Calculated properties

Bis(ethylcyclopentadienyl)ruthenium adsorbed on a full inhibitor layer of chlorotrimethylsilane (bound by SiMe3Cl → SiC3H9* + Cl*; 2.2 per nm²), less one molecule per cell, on TiN(100) (clean surface) (1.78 nm² of surface per supercell) was studied in transition-state theory on rev-vdW-DF2//r²SCAN+rVV10 (remark: not checked against measurements; with estimated vibrations), where its Arrhenius E_des for intact molecular desorption at 250 °C equals 1.24 eV, its log10 of the molecular desorption rate constant in s⁻¹ at 150 °C equals 3.4, its log10 of the molecular desorption rate constant in s⁻¹ at 250 °C equals 6.3 and its log10 of the molecular desorption rate constant in s⁻¹ at 350 °C equals 8.2. Within transition-state theory on r²SCAN+rVV10, (cyclopentadienyl)tris(dimethylamido)hafnium adsorbed on a full inhibitor layer of pivalic acid (bound by tBuCOOH + NH2* → C5H9O2* + NH3; 3.4 per nm²) on amorphous Si3N4 with surface densities of 4.3 NH2 and 4.3 NH per nm² (1.16 nm² of surface per supercell) (remark: not checked against measurements; one patch of a glass that a learned potential made; the slab has a lower form; with estimated vibrations) is found to have an Arrhenius E_des for intact molecular desorption at 250 °C of 0.64 eV, a log10 of the frequency factor for molecular desorption in s⁻¹ at 250 °C of 19.1, a log10 of the molecular desorption rate constant in s⁻¹ at 150 °C of 11.5 and a log10 of the molecular desorption rate constant in s⁻¹ at 250 °C of 13.0. PCl3 adsorbed on dehydrated surface of amorphous SiO2 bearing strained, exposed Si centers and 1.4 free OH groups per square nanometer (1.45 nm² of surface per supercell) was studied in transition-state theory on ωB97M-V//r²SCAN+rVV10 (remark: not checked against measurements; one patch of a glass that a learned potential made; the slab has a lower form), where its Arrhenius E_des for intact molecular desorption at 250 °C equals 0.55 eV, its log10 of the molecular desorption rate constant in s⁻¹ at 150 °C equals 9.5, its log10 of the molecular desorption rate constant in s⁻¹ at 250 °C equals 10.7, its log10 of the molecular desorption rate constant in s⁻¹ at 350 °C equals 11.6 and its log10 of the molecular desorption rate constant in s⁻¹ at 450 °C equals 12.2. MoCl5 adsorbed on a full inhibitor layer of 3-hexyne (bound by hexyne + H* → C6H11*; 2.7 per nm²), less one molecule per cell, on amorphous MoO3 with 4.1 OH per nm² (a model of molybdenum's native oxide) (1.46 nm² cell) was studied in transition-state theory on optB88-vdW//r²SCAN+rVV10 (remark: not checked against measurements; one patch of a glass that a learned potential made; with estimated vibrations), where its Arrhenius E_des for intact molecular desorption at 400 °C equals 0.99 eV, its log10 of the molecular desorption rate constant in s⁻¹ at 250 °C equals 9.3, its log10 of the molecular desorption rate constant in s⁻¹ at 400 °C equals 11.5 and its log10 of the molecular desorption rate constant in s⁻¹ at 550 °C equals 12.8. MoCl5 adsorbed on a full inhibitor layer of (dimethylamino)trimethylsilane (bound by SiMe3(NMe2) + H* → SiC3H9* + C2H7N; 2.7 per nm²) on amorphous Al2O3 with 7.2 OH per nm² (1.11 nm² cell) was studied in transition-state theory on r²SCAN+rVV10 (remark: not checked against measurements; one patch of a glass that a learned potential made; the slab has a lower form; with estimated vibrations), where its Arrhenius E_des for intact molecular desorption at 400 °C equals 0.53 eV, its log10 of the frequency factor for molecular desorption in s⁻¹ at 400 °C equals 16.5, its log10 of the molecular desorption rate constant in s⁻¹ at 250 °C equals 11.4 and its log10 of the molecular desorption rate constant in s⁻¹ at 400 °C equals 12.6. Dichlorobis(cyclopentadienyl)hafnium adsorbed on a full inhibitor layer of acetylacetone (enol) (bound by Hacac → C5H7O2* + ½ H2; 2.7 per nm²) on bare Cu(111) (1.48 nm² cell) was studied in transition-state theory on optB88-vdW//r²SCAN+rVV10 (remark: not checked against measurements; the inhibitors move aside, over an unknown barrier; with estimated vibrations), where its Arrhenius E_des for intact molecular desorption at 250 °C equals 0.92 eV, its log10 of the molecular desorption rate constant in s⁻¹ at 150 °C equals 6.7, its log10 of the molecular desorption rate constant in s⁻¹ at 250 °C equals 8.8 and its log10 of the molecular desorption rate constant in s⁻¹ at 350 °C equals 10.2. Within transition-state theory on optB88-vdW//r²SCAN+rVV10, trimethylaluminium adsorbed on a full inhibitor layer of (dimethylamino)trimethylsilane (bound by SiMe3(NMe2) → SiC5H14N* + ½ H2; 2.0 per nm²), less one molecule per cell, on bare W(110) (1.48 nm² cell) (remark: not checked against measurements; with estimated vibrations) is found to have an Arrhenius E_des for intact molecular desorption at 250 °C of 1.83 eV, a log10 of the molecular desorption rate constant in s⁻¹ at 150 °C of -2.5, a log10 of the molecular desorption rate constant in s⁻¹ at 250 °C of 1.7 and a log10 of the molecular desorption rate constant in s⁻¹ at 350 °C of 4.5. Within transition-state theory on rev-vdW-DF2//r²SCAN+rVV10, bis(ethylbenzene)molybdenum adsorbed on a full inhibitor layer of acetylacetone (enol) (bound by Hacac → C5H7O2* + ½ H2; 3.3 per nm²), less one molecule per cell, on bare molybdenum(110) (1.54 nm² of surface per supercell) (remark: not checked against measurements; with estimated vibrations) is found to have an Arrhenius E_des for intact molecular desorption at 250 °C of 0.68 eV, a log10 of the molecular desorption rate constant in s⁻¹ at 150 °C of 10.3, a log10 of the molecular desorption rate constant in s⁻¹ at 250 °C of 11.9 and a log10 of the molecular desorption rate constant in s⁻¹ at 350 °C of 12.9.